Computed values

1. Al(C2H5)2(EtCp) adsorbed on Al/Ir-terminated IrAl(110): rev-vdW-DF2 change in zero-point energy upon adsorption 0.01 eV, total net Bader charge summed over the adsorbate atoms 0.04 e, Δφ on adsorption at 1.79 nm² per adsorbate -0.76 eV, highest adsorbate normal-mode frequency (harmonic approximation) 3056 cm⁻¹
2. CH3C(CH2)NH2 adsorbed on Ni-terminated δ-Ni2Si(100) (axes b < a < c): rev-vdW-DF2 change in zero-point energy upon adsorption 0.07 eV, total net Bader charge summed over the adsorbate atoms 0.01 e, Δφ on adsorption at 1.05 nm² per adsorbate -1.11 eV, highest adsorbate normal-mode frequency (harmonic approximation) 3416 cm⁻¹
3. Hhfac adsorbed on Ir(111), Hhfac: hexafluoroacetylacetone (enol): rev-vdW-DF2 change in zero-point energy upon adsorption -0.01 eV, total net Bader charge summed over the adsorbate atoms -0.72 e, Δφ on adsorption at 1.61 nm² per adsorbate 0.07 eV, highest adsorbate normal-mode frequency (harmonic approximation) 3053 cm⁻¹
4. CH3CH2CH3 adsorbed on Si-terminated HfSi(210) (axes b < c < a): rev-vdW-DF2 change in zero-point energy upon adsorption 0.01 eV, total net Bader charge summed over the adsorbate atoms -0.06 e, Δφ on adsorption at 1.07 nm² per adsorbate -0.42 eV, highest adsorbate normal-mode frequency (harmonic approximation) 3011 cm⁻¹
5. SiH3OC(CH3)(CHC(CH3)(O)) adsorbed on Co/Si-terminated CoSi2(110): rev-vdW-DF2 (remark: a lower, chelated state may have been missed; some starts fell apart, so it may be short-lived) change in zero-point energy upon adsorption 0 eV, total net Bader charge summed over the adsorbate atoms -1.39 e, Δφ on adsorption at 1.21 nm² per adsorbate -0.65 eV, highest adsorbate normal-mode frequency (harmonic approximation) 3042 cm⁻¹
6. CH3OH adsorbate on Al-terminated γ-TiAl (110): rev-vdW-DF2 change in zero-point energy upon adsorption 0.04 eV, total net Bader charge summed over the adsorbate atoms -0.13 e, Δφ on adsorption at 1.37 nm² per adsorbate -0.57 eV, highest adsorbate normal-mode frequency (harmonic approximation) 3367 cm⁻¹
7. SiClI3 adsorbed on Ni/Si-terminated NiSi(111): rev-vdW-DF2 change in zero-point energy upon adsorption 0.01 eV, total net Bader charge summed over the adsorbate atoms 0.03 e, Δφ on adsorption at 1.16 nm² per adsorbate -0.32 eV, highest adsorbate normal-mode frequency (harmonic approximation) 535 cm⁻¹
8. Al(CH3)2Cl adsorbed on the Mo(321) surface: rev-vdW-DF2 (remark: some starts fell apart, so it may be short-lived) change in zero-point energy upon adsorption -0.02 eV, total net Bader charge summed over the adsorbate atoms -0.35 e, Δφ on adsorption at 1.11 nm² per adsorbate -0.21 eV, highest adsorbate normal-mode frequency (harmonic approximation) 3002 cm⁻¹